Computed values

[SevenNet-0+D3(BJ) (machine-learned potential)] Hf2TiSnO8 in Immm: G_Hill = 87.86 GPa, Hill-averaged Young's modulus = 229.8 GPa, highest phonon frequency at q = 0 for the cell used in the calculation = 747.3 cm^-1, mixing enthalpy with respect to Cmmm HfTiO4 and Cmmm HfSnO4 = 11.43 meV atom⁻¹, VRH Poisson's ratio = 0.308, longitudinal sound velocity vl (polycrystalline) = 6.494 km/s
[PET-OMat-S (machine-learned potential)] Cd2AlCr3S8 in R-3m: B0 = 80 GPa
[PBE0@PBE] BaClBr in P4/nmm, (100) surface, 7.4 Å film: calculated direct band gap = 6.707 eV
[LDA] Ge3Sb6SeS2Te9, isolated sheet (remark: doubtful): valence band maximum below the vacuum level = 5.14 eV
[PBE] Cs2PbSnICl5 in Pmmm: density = 3.771 g/cm3, avg. NN distance rNN = 3.062 angstrom, a = 5.661 angstrom, cell length b = 6.153 angstrom, unit cell dimension c = 11.33 angstrom, average bond length from Cl to its 2 closest atoms = 2.880 angstrom
[WC] wurtzite silicon carbide: B0 = 218 GPa [lab value: SiC (3C, F-43m): bulk modulus 227 GPa (Raman)]
[PBE] MnP-type chromium phosphide in Pnma: mean density of states in a window of roughly ±0.2 eV centred on EF = 0.824 states/eV per atom
[MACE-MPA-0 (machine-learned potential)] Ti4GaC2Bi in P-6m2, Ga_C^×, 32-atom cell, chemical potentials of the pure elements: E_f = 3.37 eV
[PBEsol] NbMoSe4, Ga_Nb in a sheet, with 16.7% gallium: out-of-plane distance between the outermost atoms = 3.418 angstrom, average distance from the impurity site to the 6 nearest atoms = 2.609 angstrom, relative change in area per atom = -0.343 %
[PBEsol] Mg2TiSiO6 in R3, V_Ti^×, calculated in a cell of 40 atoms: net spin magnetic moment per cell = 4.001 μB, largest local magnetic moment (spin contribution) = 0.489 μB
[PBEsol] lead telluride, isolated sheet: a = 4.553 angstrom, avg. NN distance rNN = 2.991 angstrom, out-of-plane distance between the outermost atoms = 3.359 angstrom, average bond length from Te to its 5 closest atoms = 3.190 angstrom
[PBEsol] Sc3RuC4 in Immm, (100) surface, 8.2 Å film: mean density of states in a window of roughly ±0.2 eV centred on EF = 0.588 states/eV per atom
[HSE06] K2H4PN in Pm: calculated energy gap = 3.20 eV
[PBE] Si in Ia-3, (110) surface, 11.8 Å film, hydrogen-capped: electron affinity χ = 4.20 eV
[PBEsol] AlB2-type NbB2 in P6/mmm: atomic volume = 9.1 Å^3/atom
[PBEsol] AlBNSb in P3m1, (11-20)-oriented surface, slab thickness = 5.1 Å: surface energy γ = 0.58 J/m^2
[PBEsol] In3Al2P5 in I-4m2, (100)-oriented surface, slab thickness = 6.1 Å: valence band maximum below the vacuum level = 5.25 eV
[PBEsol] NiSi in Pmmn, neutral Si vacancy, 32-atom cell: avg. 1NN radial relaxation around the defect (+ outward, − inward) = 0.047 angstrom, largest atomic shift in the host crystal = 0.131 angstrom
[rSCAN] W4Ge3Si5 in Amm2: mean density of states in a window of roughly ±0.4 eV centred on EF = 0.133 states/eV per atom
[MACE-MPA-0 (machine-learned potential)] AuCu2Sn3 in P-1, Cu_Sn^× (next to 2 Au and 4 Cu), 24-atom cell, chemical potentials of the pure elements: E_f = 1.02 eV
[PBEsol] Pd2Au3 in C2/m, (100)-oriented surface, slab thickness = 4.0 Å: calculated energy gap = 0.00 eV
[PBE] TiW in Cmmm: mean density of states in a window of roughly ±0.4 eV centred on EF = 1.294 states/eV per atom
[LDA] MgSn in Pmmn: formation enthalpy = -0.12 eV per atom
[WC] AgIn in C2/m, (100)-oriented surface, slab thickness = 9.6 Å: work function = 4.16 eV